Simulation summary

r²SCAN predicts that ThB4 (P4/mbm, tetragonal) has a closest B–B contact distance of 1.66 Å and a shortest Th–B bond length of 2.78 Å.
r2SCAN+U gives La3NpO6Cl3 (P63/m, hexagonal) a shortest Np–O bond length of 2.08 Å, a shortest La–O bond length of 2.45 Å and a shortest La–Cl bond length of 3.06 Å.